Computed values

thermal ALD of CoSi2 on Si-terminated CoSi2(111) from Co(EtCp)2, then SiHCl3, then H2, doses: 10 Pa for 2 s then 100 Pa for 10 s then 100 Pa for 10 s, with 5 s purges | a mean-field microkinetic model on optB88-vdW//rev-vdW-DF2 (worse than guessing on published processes) (remark: this model missed its lab check; growth from the precursor alone may be false; the model has no sink for the precursor's carbon, so any that stays limits growth; some by-products' volatility is assumed; self-limited growth, off the film's composition, with solid C favoured; the amount may depend on the film's assumed reach; growth that counts as self-limited may still rise with the dose) | net Co deposition per ALD cycle at 400 °C 4.4 atoms/nm² | net Si deposition per ALD cycle at 400 °C 3.4 atoms/nm²
thermal atomic layer deposition of CoSi on the Co/Si-terminated (100) surface of CoSi by sequential exposure to Co(acac)2 and SiH3Cl, doses: 10 Pa for 2 s then 100 Pa for 10 s, with 5 s purges, acac: acetylacetonate | a mean-field microkinetic model on optB88-vdW//rev-vdW-DF2 (worse than guessing on published processes) (remark: this model missed its lab check; growth from the precursor alone may be false; the model has no sink for the precursor's carbon, so any that stays limits growth; some by-products' volatility is assumed; no growth of CoSi, with solid SiO2 favoured; that may be false, as this functional puts deposition too far uphill; not yet steady) | net Co deposition per ALD cycle at 100 °C 0.00 atoms/nm² | net Si deposition per ALD cycle at 100 °C 0.00 atoms/nm² | net Co deposition per ALD cycle at 200 °C 0.00 atoms/nm² | net Si deposition per ALD cycle at 200 °C 0.00 atoms/nm² | net Co deposition per ALD cycle at 300 °C 0.0084 atoms/nm² | net Si deposition per ALD cycle at 300 °C 0.017 atoms/nm²